Simulation summary

crystal & symmetry & theory & theoretical band gap [eV] \\
\hline
HfO7Si2Sr & C2 & r²SCAN & 5.7 \\